| compound | system | functional | remark | result |
|---|---|---|---|---|
| (101) surface of α-cristobalite SiO<sub>2</sub> with 4.9 Q³ silanols per nm² | reaction In-O-H* + Sn(NMe2)4 → In-O-Sn(NMe2)3* + HNMe2 (next cycle's ligand exchange; following O-H* + InMe3 → O-InMe2* + CH4 and then O-InMe2* + H2O → O-InMe(OH)* + CH4 and then O-InMe(OH)* + H2O → O-In(OH)2* + CH4; the grafted In is bonded to one O and one OH of the surface), A<sub>cell</sub> = 1.63 nm² | HSE06-D3(BJ)//r2SCAN+rVV10 | r2SCAN+rVV10 missed its lab check on barriers; a barrierless path may exist; a higher saddle may lie on the way; a lower path may exist; the starting surface has a lower form | energy barrier relative to the adsorbed reactants 0.55 eV; ΔE‡ relative to separated reactants -1.49 eV; reverse energy barrier from the product state before desorption 0.63 eV; overall ΔE‡ including the desorption step (greatest rise from any state to any that follows it) 0.60 eV |
| H-Ge(111) surface with each top Ge atom singly terminated | etch step (*Ge)3Ge• + BCl3(g) → (*Ge)3GeCl + BCl2(g) (the dangling bond taking Cl from BCl3), A<sub>cell</sub> = 1.25 nm² | HSE06-D3(BJ)//r2SCAN+rVV10 | this method missed its lab check on barriers; a lower path may exist; a state is metallic, and so sensitive to the k-mesh; its electronic state is in doubt; no saddle was found; semilocal DFT tends to lower or remove radicals' barriers | activation barrier relative to the adsorbed reactants 1.85 eV; effective activation energy E<sub>a</sub>,eff (largest rise from any state to any subsequent state, desorption included) 1.85 eV |
| bare Si(001)-2×1 surface | reaction SiH2Cl2(g) → SiHCl2* + H* (dissociative adsorption) at neighbouring atoms of two dimers in one row (bare Si and bare Si), in-plane supercell area 2.36 nm² | RPBE//r2SCAN+rVV10 | r2SCAN+rVV10 missed its lab check on barriers; the path was followed in a higher electronic state | activation barrier relative to the adsorbed state 0.17 eV |